Calculated properties

Q: What does DFT (r2SCAN) give for BaCaZn2Ge2 [P-3m1, no. 164]?
A: The volume-normalized absorption cross section of a small nanosphere in water (400–700 nm) is 16 μm²/μm³ and the volume-normalized absorption cross section of a small nanosphere in water (700–1350 nm) is 2.7 μm²/μm³.